Computed values

Crystal; Symmetry; Theory; Result
Ac2PH2Br; P-3m1, #164; r2SCAN; electron effective mass m* 0.41 m_e
ScGaTe2; R-3m, #166; r²SCAN+rVV10; "principal component of the electric field gradient at the scandium site -0.63 ×10²¹ V/m²; η of the EFG at Sc 0.00; modulus of the scandium nuclear quadrupole coupling e²Qq/h 3.36 MHz; highest-frequency Sc NQR line 0.720 MHz; principal component of the electric field gradient at the gallium site 0.38 ×10²¹ V/m²; η of the EFG at Ga 0.00"
KOH; Cmc2_1, #36; HSE06; calculated bandgap 5.60 eV
Sn(SeO3)2; P2_1/c, #14; r2SCAN; "principal component of the electric field gradient at the tin site -3.18 ×10²¹ V/m²; η of the EFG at Sn 0.59; principal component of the electric field gradient at the selenium site -35.8 ×10²¹ V/m²; η of the EFG at Se 0.10"
Ti5Nb5Si6; Amm2, #38; r2SCAN; "lightness in the CIE L*a*b* color space 79; colour parameter a* -1; color parameter b* 4; C* value in CIELAB color space 4"
K2NaCaI5; Cmc21; r²SCAN+rVV10; "hull distance 31 meV atom⁻¹; cohesive energy 3.06 eV atom⁻¹; calculated density 3.56 g/cm3; heat of formation with spin-orbit effects included -1.655 eV atom⁻¹"
ordered HgTe0.5S0.5; R3m, #160; r²SCAN+rVV10; formation energy per atom -0.14 eV atom⁻¹
BiGeSbO6; P-31c, #163; r²SCAN with spin–orbit coupling; r2SCAN band gap with spin-orbit coupling 2.52 eV
CsCu4Se3; P4/mmm; r2SCAN; "shear modulus G 16.4 GPa; E-modulus 43.7 GPa; Poisson's ratio 0.33; calculated density 6.14 g/cm3; bulk modulus (K) 43.0 GPa; universal anisotropy index A^U 1.3"
La4AgGa; P4/mcc, #124; r2SCAN; "principal component of the electric field gradient at the lanthanum site -19.3 ×10²¹ V/m²; η of the EFG at La 0.38; modulus of the lanthanum nuclear quadrupole coupling e²Qq/h 96.3 MHz; highest-frequency La NQR line 20.3 MHz; principal component of the electric field gradient at the silver site -6.43 ×10²¹ V/m²; η of the EFG at Ag 0.00"
Ca2As2Te; I4/mmm, #139; r²SCAN+rVV10; "absorptive part of the interband relative permittivity at 0.5 eV 2.0; absorptive part of the interband relative permittivity at 0.75 eV 12; absorptive part of the interband relative permittivity at 1 eV 8.4; absorptive part of the interband relative permittivity at 1.25 eV 4.4; absorptive part of the interband relative permittivity at 1.5 eV 2.2; absorptive part of the interband relative permittivity at 2 eV 0.97"
LaCo6Ge4; P-6m2, #187; r2SCAN; "occupation n_5d per La atom 2.5; DOS-weighted average of E − EF over occupied La 5d states -2.91 eV; occupation n_4f per La atom 0.2; DOS-weighted average of E − EF over occupied La 4f states -1.77 eV; occupation n_3d per Co atom 7.9; DOS-weighted average of E − EF over occupied Co 3d states -1.89 eV"
TlFeCrF6; Cc, #9; r²SCAN+U; "me* (25° from [100]) 5.4 m_e; me*[010] 6.0 m_e; conduction-band effective mass along the [101] axis 7.5 m_e"
C14H15Cl2N3Zn; P-1; r²SCAN+rVV10 shifted to the HSE06 gap; "principal refractive index at 589 nm approximately along b* 1.62; n(589 nm) at 8° from the a axis 1.87; principal refractive index at 589 nm (axis nearly normal to the ab plane) 5.35"
Sc2RuZn; Fm-3m, #225; r2SCAN; "Fermi-level DOS projected onto Sc 3d orbitals (per eV per Sc atom) 0.56; Fermi-level DOS projected onto Ru 4d orbitals (per eV per Ru atom) 0.23; Fermi-level DOS projected onto Zn 3d orbitals (per eV per Zn atom) 0.015"
Ta4GeB2As; P-6m2, #187; r2SCAN; "shear modulus G 109 GPa; E-modulus 278 GPa; Poisson's ratio 0.28; calculated density 12.6 g/cm3; bulk modulus (K) 207 GPa; universal anisotropy index A^U 1.2"
La2Co3NiP4; P-4m2, #115; r2SCAN; "average QTAIM charge of La 1.54 e; average QTAIM charge of Co 0.01 e; average QTAIM charge of Ni 0.00 e; average QTAIM charge of P -0.78 e"
BaLaCo4P4; P4/mmm, #123; r2SCAN; cell volume per atom 16.9 Å³/atom
ZnCrSiO5; P-1, #2; r²SCAN+U; total magnetic moment per atom 0.25 μB per atom
AgBiMo2O8; I-4m2, #119; r2SCAN; "electron effective mass mn* (density of states) 2.5 m_e; effective density of states in the conduction band at room temperature 9.6e+19 per cm³; CB1–CB2 separation 0.65 eV; mh 3.7 m_e; m*_DOS,h 4.8 m_e; effective DOS Nv (T = 300 K) 2.6e+20 per cm³"
CH7ClCuN2O6; Pnma, #62; r²SCAN+U+rVV10; "N–H nearest-neighbor distance 1.02 Å; C–H nearest-neighbor distance 1.10 Å; C–O nearest-neighbor distance 1.26 Å; O–Cl nearest-neighbor distance 1.44 Å; Cu–N nearest-neighbor distance 1.97 Å"
Ba3Y4O9; R32, #155; r2SCAN; "average QTAIM charge of Ba 1.53 e; average QTAIM charge of Y 2.16 e; average QTAIM charge of O -1.47 e"
Ag5VS4Cl2; Amm2; r2SCAN; "shear modulus G 8.1 GPa; E-modulus 23.1 GPa; Poisson's ratio 0.43; calculated density 5.04 g/cm3; bulk modulus (K) 51.8 GPa; universal anisotropy index A^U 2.0"
MnCo3; Fm-3m, #225; r2SCAN; "absorptive part of the interband relative permittivity at 0.5 eV 27; absorptive part of the interband relative permittivity at 0.75 eV 15; absorptive part of the interband relative permittivity at 1 eV 25; absorptive part of the interband relative permittivity at 1.25 eV 36; absorptive part of the interband relative permittivity at 1.5 eV 36; absorptive part of the interband relative permittivity at 2 eV 20"
C13H8BrI2NO; P-1; r²SCAN+rVV10; cell volume per atom 13.2 Å³/atom
Ag5Bi2F12; C2/m, #12; r2SCAN; "Ag–F nearest-neighbor distance 2.15 Å; Bi–F nearest-neighbor distance 2.27 Å"
La2Pt2O7; Fd-3m, #227; r²SCAN shifted to the HSE06 gap; "α_dir(589 nm) 0.00 per μm; ideal solar cell efficiency for a 0.5 μm thick absorber with direct absorption only 3.8 %"
GaVF4; C2/c, #15; r²SCAN+U; "occupation n_4s per Ga atom 1.8; DOS-weighted average of E − E_VBM over occupied Ga 4s states -1.87 eV; occupation n_4p per Ga atom 0.5; DOS-weighted average of E − E_VBM over occupied Ga 4p states -3.99 eV; occupation n_3d per V atom 2.9; DOS-weighted average of E − E_VBM over occupied V 3d states -2.43 eV"
Cs5IO6; C2/m, #12; r2SCAN; "conduction-band effective mass along the [101] axis 0.44 m_e; conduction-band effective mass at 2° from [10−1] 0.47 m_e; me*[010] 0.54 m_e"
HfNiIrPt; Pmmm, #47; r2SCAN; "Re(ε) at 633 nm 15; imaginary permittivity ε″ at 633 nm 24"
CrZn2Ga; P4/mmm; r2SCAN; "average QTAIM charge of Cr 0.60 e; average QTAIM charge of Zn -0.13 e; average QTAIM charge of Ga -0.34 e"
TiCuSiAs; P4/nmm, #129; r2SCAN; average interband ε₂ between 800 and 2500 nm 29